First-principles data

According to DFT (r2SCAN), Cl at the (10-11)[1-210] symmetric tilt grain boundary in hcp Ru (substituting on the most compressed Ru site, one solute atom per 0.66 nm²) (remark: this method missed its lab check) has a ΔE_seg (bulk Ru substitutional reference, negative = exothermic segregation) of -0.69 eV.